DFT results

According to r2SCAN+rVV10 and r2SCAN, Hf2TeS6 (space group No. 12) has an average ħω_LO of 28 meV.
According to DFT (r2SCAN), InAsO3 (space group No. 160) has an average ħω_LO of 63 meV.
According to r2SCAN+rVV10 and r2SCAN, Ba3In2P4 (space group No. 15) has an average ħω_LO of 27 meV.
At the DFT (r2SCAN) level, layered LiRhO2 shows an average ħω_LO of 57 meV.
According to DFT (r2SCAN), BiCuOSe (space group No. 129) has an average ħω_LO of 28 meV.
According to DFT (r2SCAN), CdP2 (space group No. 98) has an average ħω_LO of 21 meV.
According to r2SCAN+rVV10 and r2SCAN, La2YScSe6 (space group No. 14) has an average ħω_LO of 27 meV.
According to DFT (r2SCAN), BiAsO4 (space group No. 88) has an average ħω_LO of 50 meV.
At the r2SCAN+rVV10 and r2SCAN level, BaMg2P2 (space group No. 164) shows an average ħω_LO of 35 meV.
At the r2SCAN+rVV10 and r2SCAN level, Ba2SrAl2P4 (space group No. 12) shows an average ħω_LO of 31 meV.
At the DFT (r2SCAN) level, LuSF (space group R-3m) shows an average ħω_LO of 41 meV.
According to r2SCAN+rVV10 and r2SCAN, BaYCuTe3 (space group No. 63) has an average ħω_LO of 18 meV.
At the r2SCAN+rVV10 and r2SCAN level, PdTeO3 (space group No. 11) shows an average ħω_LO of 46 meV.
At the DFT (r2SCAN) level, VRuAs (space group No. 216) shows an average ħω_LO of 41 meV.
At the DFT (r2SCAN) level, Cu2MgSiS4 (space group No. 121) shows an average ħω_LO of 47 meV.
According to r2SCAN+rVV10 and r2SCAN, TlHoSe2 (space group No. 166) has an average ħω_LO of 20 meV.